Simulation summary

ordered ScTa₀.₅Nb₀.₅O₄ [P1, #1] by SevenNet-l3i5 (machine-learned potential) => enthalpy of formation -3.1 eV per atom
Cu₂Al₃ [P3̄m1, #164], neutral Cᵢ center, 30-atom supercell, Al-rich conditions by DFT-PBE => defect formation energy 2.1 eV